First-principles data

Pd3Sn2S2 [I213], Sb substituting for Sn, 1 in 8
functional: r2SCAN
density of states within about 0.4 eV of the Fermi level: 0.329 states/eV per atom